Task: estimate the r2SCAN+rVV10 result for anatase-type TiO₂ with Te occupying 3 of the Ti sites in 8 formula units (one quasi-random cell, stress-free) (remark: this method missed its lab check; the anatase cell is partly reconstructed; these methods wrongly put other TiO2 phases below rutile).
Answer: energy difference ΔE relative to the rutile structure -37.8 meV per formula unit

Q: What does DFT-PBEsol give for the 8-formula-unit cell of α-PbO₂-phase TiO₂ containing 1 N and 1 F in place of O atoms (lowest arrangement found, stress-free) (remark: the same calculation in r2SCAN+rVV10 missed its lab check; these methods wrongly put other TiO2 phases below rutile; the α-PbO2-type cell's phonons weren't tested)?
A: The energy difference ΔE relative to the rutile structure is -9.6 meV per formula unit.

Task: estimate the r2SCAN+rVV10 result for TiO₂:C (α-PbO₂ structure, 1 C_Ti in the 8-f.u. cell) (stress-free) (remark: this method missed its lab check; these methods wrongly put other TiO2 phases below rutile; the α-PbO2-type cell's phonons weren't tested).
Answer: energy difference ΔE relative to the rutile structure 24.3 meV per formula unit

Task: estimate the DFT (LDA) result for an anatase cell of 8 TiO₂ units with 4 Sc and 4 Sb occupying Ti positions (lowest arrangement found, stress-free) (remark: the same calculation in r2SCAN+rVV10 missed its lab check; these methods wrongly put other TiO2 phases below rutile).
Answer: energy difference ΔE relative to the rutile structure 146.9 meV per formula unit

Q: What does r2SCAN+rVV10 give for TiO₂ (anatase, 8 f.u.) with 4 of the Ti sites occupied by In and 2 of the O sites vacant (lowest arrangement found, stress-free) (remark: this method missed its lab check; the rutile cell is probably only metastable; the anatase cell is partly reconstructed; these methods wrongly put other TiO2 phases below rutile)?
A: The energy difference ΔE relative to the rutile structure is -277.1 meV per formula unit.

Q: What does DFT-PBEsol give for an anatase cell of 16 TiO₂ units with 1 Al and 1 P occupying Ti positions (lowest arrangement found, stress-free) (remark: the same calculation in r2SCAN+rVV10 missed its lab check; the rutile cell can't hold a distortion that may lower it; these methods wrongly put other TiO2 phases below rutile)?
A: The energy difference ΔE relative to the rutile structure is -42.4 meV per formula unit.

Q: What does DFT (LDA) give for Gd-substituted, oxygen-deficient TiO₂ (α-PbO₂ type, 2 Ti replaced and 1 O removed per 12 f.u.) (lowest arrangement found, stress-free) (remark: the same calculation in r2SCAN+rVV10 missed its lab check; the rutile cell is partly reconstructed; the rutile cell can't hold a distortion that may lower it; the α-PbO2-type cell is partly reconstructed; these methods wrongly put other TiO2 phases below rutile; the α-PbO2-type cell's phonons weren't tested)?
A: The energy difference ΔE relative to the rutile structure is -94.2 meV per formula unit.

Q: What does DFT (LDA) give for TiO₂:Hf (α-PbO₂ structure, 6 Hf_Ti in the 8-f.u. cell) (one quasi-random cell, stress-free) (remark: the same calculation in r2SCAN+rVV10 missed its lab check; these methods wrongly put other TiO2 phases below rutile; the α-PbO2-type cell's phonons weren't tested)?
A: The energy difference ΔE relative to the rutile structure is -73.9 meV per formula unit.

Task: estimate the r2SCAN+rVV10 result for anatase TiO2 with 1 La for Ti and 1 F for O in 16 formula units (lowest arrangement found, stress-free) (remark: this method missed its lab check; the rutile cell is partly reconstructed; the rutile cell can't hold a distortion that may lower it; these methods wrongly put other TiO2 phases below rutile).
Answer: energy difference ΔE relative to the rutile structure -22.8 meV per formula unit

Task: estimate the r2SCAN+rVV10 result for a brookite (TiO₂)_16 cell with 1 O missing and 1 Sr occupying Ti positions (lowest arrangement found, stress-free) (remark: this method missed its lab check; the rutile cell is partly reconstructed; the rutile cell can't hold a distortion that may lower it; the brookite cell is partly reconstructed; these methods wrongly put other TiO2 phases below rutile; the brookite cell's phonons weren't tested).
Answer: energy difference ΔE relative to the rutile structure -49.3 meV per formula unit

Task: estimate the r2SCAN+rVV10 result for α-PbO2-type TiO2 with 1 S for O in 8 formula units (stress-free) (remark: this method missed its lab check; functionals give different forms of the α-PbO2-type cell; these methods wrongly put other TiO2 phases below rutile; the α-PbO2-type cell's phonons weren't tested).
Answer: energy difference ΔE relative to the rutile structure -24.3 meV per formula unit

Task: estimate the DFT-PBEsol result for a brookite cell of 8 TiO₂ units with hafnium on 3 of its titanium sites (one quasi-random cell, stress-free) (remark: the same calculation in r2SCAN+rVV10 missed its lab check; these methods wrongly put other TiO2 phases below rutile; the brookite cell's phonons weren't tested).
Answer: energy difference ΔE relative to the rutile structure -37.9 meV per formula unit

Q: What does DFT (LDA) give for α-PbO2-type TiO2 with 1 Ga for Ti and 1 Ta for Ti in 8 formula units (lowest arrangement found, stress-free) (remark: the same calculation in r2SCAN+rVV10 missed its lab check; these methods wrongly put other TiO2 phases below rutile; the α-PbO2-type cell's phonons weren't tested)?
A: The energy difference ΔE relative to the rutile structure is -35.6 meV per formula unit.

Q: What does DFT-PBEsol give for α-PbO2-type TiO2 with 1 La for Ti and 1 F for O in 8 formula units (lowest arrangement found, stress-free) (remark: the same calculation in r2SCAN+rVV10 missed its lab check; the rutile cell is partly reconstructed; the α-PbO2-type cell is partly reconstructed; these methods wrongly put other TiO2 phases below rutile; the α-PbO2-type cell's phonons weren't tested)?
A: The energy difference ΔE relative to the rutile structure is -14.4 meV per formula unit.

Q: What does DFT (LDA) give for a cell of 16 TiO₂ units in the α-PbO₂ structure with 1 Ti exchanged for Al and 1 O for Cl (lowest arrangement found, stress-free) (remark: the same calculation in r2SCAN+rVV10 missed its lab check; the rutile cell can't hold a distortion that may lower it; these methods wrongly put other TiO2 phases below rutile; the α-PbO2-type cell's phonons weren't tested)?
A: The energy difference ΔE relative to the rutile structure is -5.4 meV per formula unit.

Task: estimate the HSE06 on r2SCAN+rVV10 geometries result for Pb-substituted, oxygen-deficient TiO₂ (α-PbO₂ type, 1 Ti replaced and 1 O removed per 12 f.u.) (lowest arrangement found, stress-free) (remark: the same calculation in r2SCAN+rVV10 missed its lab check; the rutile cell is partly reconstructed; the rutile cell can't hold a distortion that may lower it; the α-PbO2-type cell is partly reconstructed; these methods wrongly put other TiO2 phases below rutile; the α-PbO2-type cell's phonons weren't tested).
Answer: energy difference ΔE relative to the rutile structure -29.1 meV per formula unit

Q: What does DFT (LDA) give for the 8-formula-unit cell of α-PbO₂-phase TiO₂ containing 1 Al and 1 Ta in place of Ti atoms (lowest arrangement found, stress-free) (remark: the same calculation in r2SCAN+rVV10 missed its lab check; these methods wrongly put other TiO2 phases below rutile; the α-PbO2-type cell's phonons weren't tested)?
A: The energy difference ΔE relative to the rutile structure is -32.3 meV per formula unit.

Task: estimate the r2SCAN+rVV10 result for Y-doped anatase TiO₂ with 1 Y on the Ti sublattice and 1 Li at interstitial sites per 8 f.u. (lowest arrangement found, stress-free) (remark: this method missed its lab check; these methods wrongly put other TiO2 phases below rutile).
Answer: energy difference ΔE relative to the rutile structure -30.0 meV per formula unit

Q: What does DFT-PBEsol give for TiO₂:Zr (α-PbO₂ structure, 3 Zr_Ti in the 8-f.u. cell) (one quasi-random cell, stress-free) (remark: the same calculation in r2SCAN+rVV10 missed its lab check; these methods wrongly put other TiO2 phases below rutile; the α-PbO2-type cell's phonons weren't tested)?
A: The energy difference ΔE relative to the rutile structure is -42.8 meV per formula unit.

Task: estimate the DFT-PBEsol result for a brookite cell of 8 TiO₂ units with tellurium on 1 of its titanium sites (stress-free) (remark: the same calculation in r2SCAN+rVV10 missed its lab check; these methods wrongly put other TiO2 phases below rutile; the brookite cell's phonons weren't tested).
Answer: energy difference ΔE relative to the rutile structure -33.3 meV per formula unit

Task: estimate the DFT-PBEsol result for brookite TiO2 with 1 Be for Ti and 1 O vacancy in 16 formula units (lowest arrangement found, stress-free) (remark: the same calculation in r2SCAN+rVV10 missed its lab check; the rutile cell is partly reconstructed; the rutile cell can't hold a distortion that may lower it; the brookite cell is partly reconstructed; these methods wrongly put other TiO2 phases below rutile; the brookite cell's phonons weren't tested).
Answer: energy difference ΔE relative to the rutile structure -18.3 meV per formula unit

Q: What does DFT (LDA) give for TiO₂:Zr (α-PbO₂ structure, 4 Zr_Ti in the 8-f.u. cell) (one quasi-random cell, stress-free) (remark: the same calculation in r2SCAN+rVV10 missed its lab check; the α-PbO2-type cell is partly reconstructed; these methods wrongly put other TiO2 phases below rutile; the α-PbO2-type cell's phonons weren't tested)?
A: The energy difference ΔE relative to the rutile structure is -161.1 meV per formula unit.

Q: What does r2SCAN+rVV10 give for the anatase polymorph of TiO₂ with 1 O-site vacancy and substitution of 2 Ti by La per 16 formula units (lowest arrangement found, stress-free) (remark: this method missed its lab check; the rutile cell is partly reconstructed; the rutile cell can't hold a distortion that may lower it; the anatase cell is partly reconstructed; these methods wrongly put other TiO2 phases below rutile)?
A: The energy difference ΔE relative to the rutile structure is -33.0 meV per formula unit.

Task: estimate the DFT (LDA) result for a brookite cell of 8 TiO₂ units with silicon on 4 of its titanium sites (one quasi-random cell, stress-free) (remark: the same calculation in r2SCAN+rVV10 missed its lab check; these methods wrongly put other TiO2 phases below rutile; the brookite cell's phonons weren't tested).
Answer: energy difference ΔE relative to the rutile structure 2.7 meV per formula unit